Calculations on the jump of one solute Ru atom into a neighboring Nb vacancy in Nb (Im-3m) (2.86 Å jump with fractional vector 0.5, 0.5, 0.5) with RPBE (remark: not checked against measurements) yield a migration barrier of 1.19 eV.
With r2SCAN, we obtain for the Nb solute–vacancy exchange jump into a neighboring Ru site of Ru (P6_3/mmc) (migration path of 2.7 Å, initial-to-final site vector (1, 1, 0) in crystal coordinates) (remark: not checked against measurements) a migration barrier of 1.45 eV.
With r2SCAN, we obtain for the Ni solute–vacancy exchange jump into a neighboring Rh site of Rh (Fm-3m) (migration path of 2.69 Å, initial-to-final site vector (0, 0.5, 0.5) in crystal coordinates) (remark: not checked against measurements; not relaxed in its magnetic state) a migration barrier of 1.10 eV.
Calculations on the Ir solute–vacancy exchange jump into a neighboring Mo site of Mo (Im-3m) (migration path of 2.73 Å, initial-to-final site vector (0.5, 0.5, 0.5) in crystal coordinates) with RPBE (remark: not checked against measurements) yield a migration barrier of 0.96 eV.